Calculated properties

According to DFT (r2SCAN), a (010) slab of orthorhombic Cd₃Ho₂Pt₂ in Cmmm has a γ_surf of 0.88 J m⁻².

At the r²SCAN+U level, a (10-17) slab of rhombohedral MnO₆Ti₂Zn in R3 shows a γ_surf of 0.95 J m⁻².

According to DFT (r2SCAN), a (013) slab of monoclinic Gd₂O₅Zr in P2₁/c has a γ_surf of 1.06 J m⁻².

According to DFT (r2SCAN), a (30-2) slab of monoclinic Nb₂Si₄V₃ in P2₁/c has a γ_surf of 2.24 J m⁻².

According to DFT (r2SCAN), a (103) slab of tetragonal BaPd₂Sb₂ in P4/nmm has a γ_surf of 0.65 J m⁻².

At the DFT (r2SCAN) level, the (111) surface of SrLaMgTaO6 in Pc shows a γ_surf of 1.39 J m⁻².

At the DFT (r2SCAN) level, a (101) slab of triclinic Co(C₆H₆O₂N₄S)₂(NO₃)₂ in P-1 shows a γ_surf of 0.10 J m⁻².

At the DFT (r2SCAN) level, a (111) slab of orthorhombic InK₂Sb in Cmcm shows a γ_surf of 0.01 J m⁻².

At the DFT (r2SCAN) level, the (10-11) surface of Ti6ON in P-31c shows a γ_surf of 2.43 J m⁻².

According to DFT (r2SCAN), a (21-30) slab of hexagonal Bi₃CuZr₅ in P6₃/mcm has a γ_surf of 1.18 J m⁻².

According to r²SCAN+rVV10, a (310) slab of tetragonal RuTa₈ in I4/mmm has a γ_surf of 3.29 J m⁻².

At the DFT (r2SCAN) level, the (001) surface of Sr3MgGeN4 in Pnna shows a γ_surf of 0.88 J m⁻².

At the DFT (r2SCAN) level, a (10-2) slab of monoclinic GaInO₅Sn in P2/m shows a γ_surf of 0.99 J m⁻².

According to DFT (r2SCAN), a (131) slab of orthorhombic Hf₄N₂Zn in Cmcm has a γ_surf of 2.14 J m⁻².

At the DFT (r2SCAN) level, a (111) slab of orthorhombic AlTa in Cmmm shows a γ_surf of 2.05 J m⁻².

At the DFT (r2SCAN) level, a (10-11) slab of rhombohedral Co₃MnSi₄ in R3 shows a γ_surf of 1.94 J m⁻².

At the r²SCAN+rVV10 level, a (01-1) slab of triclinic phosphorus (P) in P-1 shows a γ_surf of 0.15 J m⁻².

According to DFT (r2SCAN), a (211) slab of CsCl-type DyZn (remark: perhaps lowered by a distortion) has a γ_surf of 1.27 J m⁻².

At the r²SCAN+U level, a (110) slab of tetragonal NiO₆TeTi in P4₂nm shows a γ_surf of 1.09 J m⁻².

At the r²SCAN+rVV10 level, the (010) surface of γ-MgH2 in Pbcn shows a γ_surf of 0.67 J m⁻².

At the DFT (r2SCAN) level, a (150) slab of orthorhombic Be₄Ru in Cmcm shows a γ_surf of 2.20 J m⁻².

At the DFT (r2SCAN) level, a (010) slab of orthorhombic RaS₃V in Cmc2₁ shows a γ_surf of 0.37 J m⁻².

According to DFT (PBEsol), a (21-30) slab of hexagonal HfScSn in P6₃/mmc has a γ_surf of 1.41 J m⁻².

At the DFT (r2SCAN) level, a (100) slab of monoclinic Cu₂MgS₂Se₂Si in C2 shows a γ_surf of 0.37 J m⁻².

According to DFT (r2SCAN), the (001) surface of BaIrIn6 in P4/mmm has a γ_surf of 0.72 J m⁻².

At the r²SCAN+rVV10 level, a (100) slab of monoclinic Bi₃LaTe₆ in P2₁/m shows a γ_surf of 0.38 J m⁻².

At the r²SCAN+rVV10 level, a (02-1) slab of triclinic Mg₂O₁₂Zr₅ in P-1 shows a γ_surf of 1.35 J m⁻².

At the DFT (r2SCAN) level, a (010) slab of orthorhombic CoMn₃ in Cmcm shows a γ_surf of 1.88 J m⁻².

At the r²SCAN+rVV10 level, a (123) slab of tetragonal ordered Cd₀.₅Zn₀.₅SnAs₂ in I-4 (remark: may be polar) shows a γ_surf of 0.85 J m⁻².

At the r²SCAN+rVV10 level, the (101) surface of BaAg2Sn2 in I4/mmm shows a γ_surf of 0.87 J m⁻².

According to r²SCAN+rVV10, a (101) slab of orthorhombic silver selenide (Ag₂Se) in P2₁2₁2₁ has a γ_surf of 0.58 J m⁻².

At the r²SCAN+rVV10 level, the (001) surface of BaLaCuTe3 in Pnma shows a γ_surf of 0.55 J m⁻².